## clean Ru(0001) surface, one impact of a neutral 15 eV Ar atom, arriving at 90° to the surface plane, directed at a point 0.1 Å from the highest ruthenium atom, line of approach 0.10 Å from top Ru and 1.48 Å from Ru 2.0 Å down from the top, target at 0 K, as the force on the impinging particle reaches its maximum
r2SCAN results
remark: not checked against measurements; one trajectory, not a mean
relative potential energy (reference: substrate at rest, projectile far from the surface): 11.46 eV

## bare Si(100)-p(2×2) surface with asymmetric dimers, one impact of a neutral 75 eV Ar atom, arriving at 90° to the surface plane, directed at a point 0.1 Å from the highest silicon atom, line of approach 0.10 Å from top Si and 1.82 Å from Si 1.4 Å down from the top, target at 0 K, as the force on the impinging particle reaches its maximum
PBEsol on r²SCAN geometries results
remark: not checked against measurements; one trajectory, not a mean
relative potential energy (reference: substrate at rest, projectile far from the surface): 29.00 eV

## graphite(0001) surface, one impact of a neutral 36 eV Ar atom, incident along the normal, aimed at a point 0.1 Å from the middle of the widest gap between the top atoms, on a line that passes 1.32 Å from C at the top and 1.36 Å from C at the top, slab at 0 K, at the moment of the greatest force on the projectile
r2SCAN results
remark: not checked against measurements; one trajectory, not a mean
relative potential energy (reference: substrate at rest, projectile far from the surface): 20.05 eV

## clean Pt(111) surface, one impact of a neutral 6.8 eV Xe atom, incident at 30° from the normal, on a line that passes 0.41 Å from Pt at the top and 0.81 Å from Pt 2.3 Å below the top, slab at 0 K, at the moment of the greatest force on the projectile
RPBE on r²SCAN geometries results
remark: not checked against measurements; one trajectory, not a mean
relative potential energy (reference: substrate at rest, projectile far from the surface): 5.18 eV

## clean Cu(111) surface, one impact of a neutral 50 eV Ar atom, incident along the normal, on a line that passes 0.71 Å from Cu at the top and 1.90 Å from Cu at the top, slab at 0 K, at the moment of the greatest force on the projectile
PBEsol on r²SCAN geometries results
remark: not checked against measurements; one trajectory, not a mean
relative potential energy (reference: substrate at rest, projectile far from the surface): 23.02 eV

## bare (-111)-oriented monoclinic HfO2 surface, one impact of a neutral 50 eV Ar atom, incident along the normal, aimed at a point 0.1 Å from the middle of the widest gap between the top atoms, on a line that passes 0.30 Å from O 2.0 Å below the top and 1.78 Å from Hf 1.5 Å below the top, slab at 0 K, at the moment of the greatest force on the projectile
PBEsol on r²SCAN geometries results
remark: not checked against measurements; one trajectory, not a mean
relative potential energy (reference: substrate at rest, projectile far from the surface): 20.72 eV

## clean W(100) surface, one impact of a neutral 25 eV He atom, incident along the normal, on a line that passes 0.70 Å from W at the top and 1.64 Å from W 1.5 Å below the top, slab at 0 K, at the moment of the greatest force on the projectile
r2SCAN results
remark: not checked against measurements; one trajectory, not a mean
relative potential energy (reference: substrate at rest, projectile far from the surface): 15.12 eV

## ML MoS2, one impact of a neutral 5 eV Cl atom, incident along the normal, aimed at a point 0.1 Å from the highest Mo atom, on a line that passes 1.77 Å from S at the top and 1.80 Å from S at the top, slab at 0 K, at the moment of the greatest force on the projectile
RPBE on r²SCAN geometries results
remark: not checked against measurements; one trajectory, not a mean
relative potential energy (reference: substrate at rest, projectile far from the surface): 3.91 eV

## rearranged amorphous Si3N4 with F and NH, one impact of a neutral 25 eV Ar atom, incident along the normal, aimed at a point 0.1 Å from the middle of the widest gap between the top atoms, on a line that passes 0.24 Å from H 1.7 Å below the top and 0.37 Å from N 2.5 Å below the top, slab at 0 K, at the moment of the greatest force on the projectile
r2SCAN results
remark: not checked against measurements; one trajectory, not a mean; a learned potential made the glass
relative potential energy (reference: substrate at rest, projectile far from the surface): 8.23 eV

## amorphous SiO2 with a free OH surface concentration of 1.4 × 10¹⁴ cm⁻², one impact of a neutral 5 eV H atom, incident along the normal, on a line that passes 0.34 Å from O 0.6 Å below the top and 1.46 Å from Si 1.2 Å below the top, slab at 0 K, at the moment of the greatest force on the projectile
r2SCAN results
remark: not checked against measurements; one trajectory, not a mean; a learned potential made the glass
relative potential energy (reference: substrate at rest, projectile far from the surface): 3.77 eV